First-principles data

Task: estimate the RPBE result for a substitutional Ti impurity at the In site in InCuF₄ (space group C2/m) (1 out of 5) (remark: doubtful: the moment doesn't fit the electron count, so bands are partly filled on this k-mesh).
Answer: calculated E_gap (HOMO-LUMO) 0.000 eV

Task: estimate the DFT-PBEsol result for Ga₂AlLi₃S₃Se₃(0 1 0) surface (space group Cm) (16.5 Å slab).
Answer: VBM depth below vacuum 5.41 eV

Q: What does MS2 give for the (001) surface of SiGe (space group Pmma) (16.5 Å film, hydrogen-capped)?
A: The calculated smallest direct gap is 1.125 eV.

Task: estimate the DFT-r2SCAN result for a substitutional Al impurity at the Mg site in TlYMg (space group P6̄2m) (16.7% Al doping).
Answer: near-Fermi-level density of states (DOS, window half-width ≈ 0.4 eV) 0.346 states/eV per atom

Task: estimate the DFT-PBEsol result for Nb₃Ta₂ZrN₆ (space group Amm2).
Answer: E_f -1.65 eV atom⁻¹

Task: estimate the DFT (LDA) result for NiTiGe(0 1 0) surface (space group Pnma) (3.8 Å slab).
Answer: work function φ 4.67 eV

Task: estimate the PET-OMAD-S (machine-learned potential) result for a neutral Ta-on-Mo antisite in TaMoS2Se2 (space group P3m1) (24-atom cell, from the pure elements) (remark: doubtful: it includes the strain energy of another functional's geometry).
Answer: energy of formation -0.70 eV

Task: estimate the rev-vdW-DF2 result for GeBi₂Sb₂Te₇ (space group P3m1).
Answer: compression modulus 36 GPa